First-principles data

Q: What does r²SCAN+rVV10 give for In15SnBi4 (P4/mmm)?
A: The σ_abs/V for a small spherical nanoparticle in water at λ = 400–700 nm is 6.2 μm²/μm³ and the σ_abs/V for a small spherical nanoparticle in water at λ = 700–1350 nm is 1.5 μm²/μm³.

Q: What does r²SCAN give for Mg₂Zn₅ (Ibam, #72)?
A: The σ_abs/V for a small spherical nanoparticle in water at λ = 400–700 nm is 6.5 μm²/μm³ and the σ_abs/V for a small spherical nanoparticle in water at λ = 700–1350 nm is 2.5 μm²/μm³.

Q: What does r²SCAN give for Hf₂AlBi₃ (P4̄m2, #115)?
A: The σ_abs/V for a small spherical nanoparticle in water at λ = 400–700 nm is 8.9 μm²/μm³ and the σ_abs/V for a small spherical nanoparticle in water at λ = 700–1350 nm is 5.3 μm²/μm³.

Q: What does r²SCAN give for Sc₆RuRh₅ (Cmmm, #65)?
A: The σ_abs/V for a small spherical nanoparticle in water at λ = 400–700 nm is 21 μm²/μm³ and the σ_abs/V for a small spherical nanoparticle in water at λ = 700–1350 nm is 5.0 μm²/μm³.

Task: estimate the r²SCAN result for TiSbS₂ (C2/c, #15).
Answer: σ_abs/V for a small spherical nanoparticle in water at λ = 400–700 nm 25 μm²/μm³ and σ_abs/V for a small spherical nanoparticle in water at λ = 700–1350 nm 7.4 μm²/μm³

Task: estimate the r²SCAN result for TlCu₄Se₃ (P4/mmm, #123).
Answer: σ_abs/V for a small spherical nanoparticle in water at λ = 400–700 nm 8.9 μm²/μm³ and σ_abs/V for a small spherical nanoparticle in water at λ = 700–1350 nm 6.5 μm²/μm³

Task: estimate the r²SCAN result for Ba₂Pd₃ (Cmce, #64).
Answer: σ_abs/V for a small spherical nanoparticle in water at λ = 400–700 nm 14 μm²/μm³ and σ_abs/V for a small spherical nanoparticle in water at λ = 700–1350 nm 5.1 μm²/μm³

Task: estimate the r²SCAN result for Sc₃Ir₄In (R3̄m, #166).
Answer: σ_abs/V for a small spherical nanoparticle in water at λ = 400–700 nm 19 μm²/μm³ and σ_abs/V for a small spherical nanoparticle in water at λ = 700–1350 nm 4.5 μm²/μm³

Q: What does r²SCAN give for Sc2Pd3In2 (R-3m)?
A: The σ_abs/V for a small spherical nanoparticle in water at λ = 400–700 nm is 17 μm²/μm³ and the σ_abs/V for a small spherical nanoparticle in water at λ = 700–1350 nm is 5.4 μm²/μm³.

Task: estimate the r²SCAN result for CaZrB₄ (P6/mmm, #191).
Answer: σ_abs/V for a small spherical nanoparticle in water at λ = 400–700 nm 14 μm²/μm³ and σ_abs/V for a small spherical nanoparticle in water at λ = 700–1350 nm 8.2 μm²/μm³

Q: What does r²SCAN give for ordered Mg₄.₅Zn₀.₅In (P4/mmm, #123)?
A: The σ_abs/V for a small spherical nanoparticle in water at λ = 400–700 nm is 7.1 μm²/μm³ and the σ_abs/V for a small spherical nanoparticle in water at λ = 700–1350 nm is 1.5 μm²/μm³.

Q: What does r²SCAN give for MgRhZn₂ (I4/mmm, #139)?
A: The σ_abs/V for a small spherical nanoparticle in water at λ = 400–700 nm is 17 μm²/μm³ and the σ_abs/V for a small spherical nanoparticle in water at λ = 700–1350 nm is 7.3 μm²/μm³.

Q: What does r²SCAN give for Mg₂AgZn (Pmmm, #47)?
A: The σ_abs/V for a small spherical nanoparticle in water at λ = 400–700 nm is 7.0 μm²/μm³ and the σ_abs/V for a small spherical nanoparticle in water at λ = 700–1350 nm is 2.1 μm²/μm³.

Q: What does r²SCAN give for La₂GaAl₂ (C2/m, #12)?
A: The σ_abs/V for a small spherical nanoparticle in water at λ = 400–700 nm is 17 μm²/μm³ and the σ_abs/V for a small spherical nanoparticle in water at λ = 700–1350 nm is 6.1 μm²/μm³.

Task: estimate the r²SCAN result for SrCaMg (P4/nmm).
Answer: σ_abs/V for a small spherical nanoparticle in water at λ = 400–700 nm 83 μm²/μm³ and σ_abs/V for a small spherical nanoparticle in water at λ = 700–1350 nm 5.3 μm²/μm³

Task: estimate the r²SCAN result for Mg3Ag2Zn4 (C2/m).
Answer: σ_abs/V for a small spherical nanoparticle in water at λ = 400–700 nm 8.3 μm²/μm³ and σ_abs/V for a small spherical nanoparticle in water at λ = 700–1350 nm 2.9 μm²/μm³

Task: estimate the r²SCAN result for rock-salt SnS (Fm3̄m, #225).
Answer: σ_abs/V for a small spherical nanoparticle in water at λ = 400–700 nm 7.9 μm²/μm³ and σ_abs/V for a small spherical nanoparticle in water at λ = 700–1350 nm 2.4 μm²/μm³

Task: estimate the r²SCAN result for ErMoC₂ (Pnma, #62).
Answer: σ_abs/V for a small spherical nanoparticle in water at λ = 400–700 nm 14 μm²/μm³ and σ_abs/V for a small spherical nanoparticle in water at λ = 700–1350 nm 5.8 μm²/μm³

Q: What does r²SCAN give for LaIrZnGe₂ (I4̄m2, #119)?
A: The σ_abs/V for a small spherical nanoparticle in water at λ = 400–700 nm is 16 μm²/μm³ and the σ_abs/V for a small spherical nanoparticle in water at λ = 700–1350 nm is 5.4 μm²/μm³.

Task: estimate the r²SCAN result for WPt₂Au (P4/mmm, #123).
Answer: σ_abs/V for a small spherical nanoparticle in water at λ = 400–700 nm 11 μm²/μm³ and σ_abs/V for a small spherical nanoparticle in water at λ = 700–1350 nm 4.0 μm²/μm³

Task: estimate the r²SCAN result for La₂PdAu₃Al₄ (P4̄m2, #115).
Answer: σ_abs/V for a small spherical nanoparticle in water at λ = 400–700 nm 26 μm²/μm³ and σ_abs/V for a small spherical nanoparticle in water at λ = 700–1350 nm 5.9 μm²/μm³

Q: What does r²SCAN give for Pd₄Pt₄Ga (I4/mmm, #139)?
A: The σ_abs/V for a small spherical nanoparticle in water at λ = 400–700 nm is 15 μm²/μm³ and the σ_abs/V for a small spherical nanoparticle in water at λ = 700–1350 nm is 2.7 μm²/μm³.

Task: estimate the r²SCAN result for YCuSb2 (P4/nmm).
Answer: σ_abs/V for a small spherical nanoparticle in water at λ = 400–700 nm 13 μm²/μm³ and σ_abs/V for a small spherical nanoparticle in water at λ = 700–1350 nm 6.0 μm²/μm³

Q: What does r²SCAN give for YMgNi₂In₄ (Amm2, #38)?
A: The σ_abs/V for a small spherical nanoparticle in water at λ = 400–700 nm is 14 μm²/μm³ and the σ_abs/V for a small spherical nanoparticle in water at λ = 700–1350 nm is 6.0 μm²/μm³.